Computed values

InSb (Cmcm, no. 63), cadmium-for-indium substitution (Cd_In) (next to 6 Sb), 1 of 12 replaced by PET-OMat-S (machine-learned potential) -> substitutional energy 0.04 eV
ordered CdSe0.5Te0.5 (R3m, no. 160), sulfur-for-selenium substitution (S_Se), 1 of 7 replaced by GGA-PBEsol -> substitutional energy 0.00 eV
ScSi2NbO8 (I-4m2, no. 119), gallium-for-silicon substitution (Ga_Si) (site 2 of 2), 1 of 6 replaced by GGA-PBE -> substitutional energy 5.36 eV
Rh2LiSi2 (P4/mbm, no. 127), antimony-for-silicon substitution (Sb_Si), 1 of 12 replaced by PET-OMAD-S (machine-learned potential) -> substitutional energy 1.94 eV
CdHg3Te4 (Pmm2), Li substituting for Hg (site 1 of 4), 1 in 12 by WC (remark: doubtful: it includes the strain energy of another functional's geometry) -> substitutional energy -0.92 eV
In5Th3 (Cmcm, no. 63), cadmium-for-indium substitution (Cd_In) (site 2 of 3), 1 of 20 replaced by GGA-PBEsol -> substitutional energy 0.38 eV
Ag3Mg (I4/mmm, no. 139), copper-for-magnesium substitution (Cu_Mg), 1 of 8 replaced by PET-OMat-S (machine-learned potential) -> substitutional energy 1.00 eV
Sn2HfCdAu2 (R3m, no. 160), phosphorus-for-tin substitution (P_Sn) (10-fold site), 1 of 8 replaced by PET-OMAD-S (machine-learned potential) -> substitutional energy 0.75 eV
In3Al5P8 (Cm), Ge substituting for Al (site 4 of 5), 1 in 10 by r²SCAN (remark: doubtful: it includes the strain energy of another functional's geometry) -> substitutional energy 2.25 eV
ordered Ge0.25Si0.75 (C2/m, no. 12), gallium-for-germanium substitution (Ga_Ge), 1 of 8 replaced by GGA-PBEsol -> substitutional energy 0.60 eV
PtSnSe4 (Imma, no. 74), indium-for-platinum substitution (In_Pt), 1 of 4 replaced by GGA-PBE -> substitutional energy 0.42 eV
CuAu-ordered In0.5Ga0.5Sb (P-4m2, no. 115), ruthenium-for-gallium substitution (Ru_Ga), 1 of 8 replaced by SevenNet-0 (machine-learned potential) -> substitutional energy 1.55 eV
ZrHfCN (R3m, no. 160), tungsten-for-zirconium substitution (W_Zr), 1 of 7 replaced by GGA-PBEsol -> substitutional energy 2.77 eV
Zn2BVAs4 (I-4), Ge substituting for B, 1 in 4 by GGA-PBEsol -> substitutional energy -0.75 eV
rock-salt ZrC (Fm-3m), W substituting for Zr, 1 in 16 by GGA-PBEsol -> substitutional energy 1.58 eV
Mo2W2S7Te (P1, no. 1), arsenic-for-sulfur substitution (As_S) (site 7 of 7), 1 of 14 replaced by optB88-vdW (remark: doubtful: it includes the strain energy of another functional's geometry) -> substitutional energy 2.04 eV
Ga3As2Sb (P3m1, no. 156), germanium-for-antimony substitution (Ge_Sb), 1 of 4 replaced by RPBE (remark: doubtful: it includes the strain energy of another functional's geometry) -> substitutional energy 0.38 eV
Sb2SSeTe (R3m, no. 160), phosphorus-for-sulfur substitution (P_S), biaxial ε_∥ = -1.5% on (0001), doping level 1/7 by DFT-LDA -> substitutional energy 1.31 eV
CaSi2 (C2/m), Y substituting for Ca, 1 in 12 by DFT-LDA -> substitutional energy -0.31 eV
GaInSc2O6 (R3, no. 146), zinc-for-gallium substitution (Zn_Ga), 1 of 4 replaced by r²SCAN -> substitutional energy 3.22 eV
layered perovskite Cs3Sb2Br9, germanium-for-antimony substitution (Ge_Sb), 1 of 4 replaced by r²SCAN -> substitutional energy 0.72 eV
ordered Hf0.25Zr0.75O2 (Pmm2, no. 25), vanadium-for-zirconium substitution (site 2 of 2), 1 of 6 replaced by r²SCAN (remark: doubtful) -> substitutional energy 3.83 eV
ordered Sn0.5Si0.5O2 (Cmmm, no. 65), bismuth-for-tin substitution (Bi_Sn), 1 of 4 replaced by PET-OMat-S (machine-learned potential) -> substitutional energy 3.24 eV
ordered In0.5Ga0.5Te, zinc-for-gallium substitution (Zn_Ga) in a sheet, 1 of 9 replaced by MACE-MPA-0 (machine-learned potential) -> substitutional energy 0.29 eV